DFT results

| Compound | Symmetry | Method | Result |
|---|---|---|---|
| RbNa2B6O10Cl | P212121, No. 19 | HSE06 hybrid DFT | calculated minimum direct band gap 6.82 eV; calculated band-gap energy (incl. SOC) 6.82 eV |
| Ba5Au2Ga | I4/mcm, No. 140 | r2SCAN meta-GGA | V_zz at the Ga nucleus 0.42 ×10²¹ V/m²; gallium electric field gradient (EFG) asymmetry parameter 0.00; Ga NQCC (absolute value) 1.75 MHz; highest pure quadrupole resonance frequency of gallium 0.875 MHz |
| SrPd2GaSb | P4/nmm, No. 129 | r2SCAN meta-GGA | maximum ρλ over the transport axes 18.1 ×10⁻¹⁶ Ω m² |
| Sc2Ir3Ga | P63/mmc | r2SCAN meta-GGA | mean imaginary part of the interband dielectric function from 800 to 2500 nm 49 |
| Ni5Pt2Sb | Fmmm, No. 69 | r2SCAN meta-GGA | absolute local spin moment on Ni including SOC 0.51 μ_B; absolute local spin moment on Pt including SOC 0.19 μ_B; total spin magnetization with SOC 2.70 μB per formula unit |
| SrZr(AsO4)2 | P-3m1, No. 164 | r2SCAN meta-GGA | energy above the hull (EAH) 46 meV per atom; cohesive energy E_c 5.34 eV per atom; calculated density 4.15 g/cm3 |
| Cs2Zn(SO4)2·6H2O | P21/c, No. 14 | r2SCAN meta-GGA | pressure coefficient of the band gap dE_g/dP 172 meV/GPa; calculated dE_g/d ln V -4.64 eV; calculated direct band gap deformation potential ∂E_g,dir/∂ln V -4.69 eV; K 27.0 GPa |
| In3NpCl7 | Cm, No. 8 | r²SCAN+rVV10 shifted to the HSE06 gap | principal refractive index at 589 nm (8° from a) 2.32; b-axis refractive index at 589 nm 2.34; n (λ = 589 nm, E nearly ⊥ ab) 2.52 |
| K2PbCdF6 | P21/c | r2SCAN meta-GGA | formation energy per atom -2.69 eV per atom |
| Au13In2 | P-1, No. 2 | r2SCAN meta-GGA | Drude plasma frequency 5.88 eV; RMS Fermi velocity 9.28 ×10⁵ m/s; interconnect figure of merit ρλ 14.1 ×10⁻¹⁶ Ω m²; lowest Drude plasma frequency 5.13 eV; largest intraband plasma frequency 6.50 eV; ρλ product along the best axis 12.0 ×10⁻¹⁶ Ω m² |
| Li4MnTiO6 | C2, No. 5 | r²SCAN+U shifted to the HSE06 gap | direct-transition absorption onset at α = 1 × 10⁴ cm⁻¹ 4.33 eV; calculated energy difference ΔE (absorption onset minus band gap) 0.25 eV; direct-transition absorption onset at α = 10 × 10⁴ cm⁻¹ 4.44 eV; α at 589 nm (direct transitions only) 0.00 per μm; ideal PCE at 0.5 μm absorber thickness (direct transitions only) 0.0 % |
| C5H3AgBrNO3S | C2/c, No. 15 | r²SCAN+rVV10 | electron mass parallel to the b-axis 2.5 m₀; effective mass of electrons at an angle of 5° to the normal of the (100) plane 2.6 m₀; electron effective mass at 5° from the c axis 3.1 m₀ |